crystal	space group	theory	remark	mixing energy relative to LiLa2C3O9F and LiY2C3O9F in the P-6m2 structure [meV atom⁻¹]
LiLaYC3O9F	P3m1	PBEsol	doubtful: the cell and its end members may not have kept one structure	3.355